Simulation summary

1. CaRb<sub>2</sub>Cl<sub>2</sub>Br<sub>2</sub> (I4/mmm, tetragonal): DFT-PBEsol effective mass of electrons 0.38 mₑ
2. La<sub>4</sub>Se<sub>3</sub>SCl<sub>4</sub> (Pm, monoclinic): DFT-r2SCAN mean high-frequency relative permittivity 6.145, directionally averaged long-wavelength refractive index 2.479
3. RhKS<sub>2</sub> (P-3m1, trigonal): DFT-PBEsol (remark: without LO-TO splitting) highest Γ-point phonon frequency 325 1/cm
4. Mg3NbSbO8 (R3m): OFR2 E<sub>form</sub> -2.36 eV per atom
5. digallium tritelluride (Cc, monoclinic): DFT-r2SCAN atomic volume 32.1 Å^3/atom
6. CsKRb2Mg4Bi4 (I4mm), on the lattice of CsKRb2Mg4Sb4: DFT-HSE06 computed band-gap energy 1.04 eV
7. WGe<sub>3</sub>O<sub>8</sub> (Immm, orthorhombic): DFT-PBEsol average distance from W to its 6 nearest neighbors 1.970 Å
8. ordered Mg<sub>0.4</sub>Zn<sub>0.6</sub>O (Imm2, orthorhombic): PBEsol+U (remark: doubtful) hole effective mass m<sub>h</sub>* harmonically averaged over directions 1.298 mₑ
9. Ag5InGe (P4/mmm): DFT-HSE06 computed band-gap energy 0.00 eV
10. LiNb3O8 (C2/c): MACE-MPA-0 (machine-learned potential) softest optical mode frequency at q = 0 (negative if unstable) 61.79 1/cm
11. BeCsBrCl<sub>2</sub> (Cc, monoclinic), +1.2% uniaxial strain along [100]: DFT-r2SCAN computed smallest direct gap 5.863 eV
12. CuNiScMg (F-43m, cubic): MACE-MPA-0 (machine-learned potential) isotropic shear modulus μ (Hill approximation) 33.93 GPa, isotropic Young's modulus in the Voigt–Reuss–Hill (VRH) scheme 88.76 GPa, C<sub>11</sub> 107.3 GPa, C<sub>12</sub> 61.96 GPa, C<sub>44</sub> 44.43 GPa, Poisson's ratio (Voigt–Reuss–Hill average) 0.308
13. PbFeRuZr (F-43m, cubic): SevenNet-0 (machine-learned potential) (remark: without LO-TO splitting) highest Γ-point phonon frequency 155 1/cm
14. BaSrMnTeO6 (F-43m): HSE12s (remark: not the ground state) isotropic shear modulus μ (Hill approximation) 73.03 GPa, isotropic Young's modulus in the Voigt–Reuss–Hill (VRH) scheme 186.0 GPa, maximum zone-centre vibrational frequency of the computational cell 780.4 1/cm, max. atomic spin moment m<sub>s</sub> 4.460 μB, Poisson's ratio (Voigt–Reuss–Hill average) 0.273, longitudinal wave speed c<sub>L</sub> in a polycrystal 6.099 km/s
15. B<sub>3</sub>PSb<sub>2</sub> (P3m1, trigonal): HISS+SOC atomic volume 15.5 Å^3/atom
16. ordered Cd<sub>0.25</sub>Hg<sub>0.25</sub>Zn<sub>0.5</sub>S (Cm, monoclinic), +0.75% uniaxial strain along [010]: DFT-PBEsol atomic volume 22.0 Å^3/atom
17. PtHf<sub>2</sub>S<sub>5</sub>Se (P3m1, trigonal), +1% uniaxial strain along [1-100]: DD-RSH-CAM computed smallest direct gap 2.102 eV
18. Ca<sub>6</sub>Se<sub>4</sub>S (C2, monoclinic): MACE-MPA-0+D3(BJ) (machine-learned potential) atomic volume 26.5 Å^3/atom
19. Hf3NbSn2 (Amm2): DFT-PBEsol (remark: doubtful: it relaxed to a cell whose proportions differ from the given one's by over 8%) E<sub>form</sub> -0.30 eV per atom
20. PdSrGe<sub>3</sub> (I4mm, tetragonal): N12 N(E) within ~0.2 eV of E<sub>F</sub> 0.360 states/eV per atom
21. Pd<sub>2</sub>SrAs<sub>2</sub> (I4/mmm, tetragonal): DFT-r2SCAN E<sub>form</sub> -0.85 eV per atom
22. Al<sub>3</sub>In<sub>3</sub>As<sub>4</sub>Sb<sub>2</sub> (Cm, monoclinic): PET-OMat-S (machine-learned potential) K<sub>0</sub> 50 GPa
23. SnSi3 (P-4m2), +3% uniaxial strain along [100], other dimensions held: DFT-PBEsol E(ε) − E(0) 8.832 meV/atom, longitudinal stress in uniaxial tension (+) or compression (−) 4.077 GPa
24. Ba2Au2Sn (Immm), -1.5% biaxial strain in the (100) plane: MACE-MPA-0 (machine-learned potential) atomic volume 30.9 Å^3/atom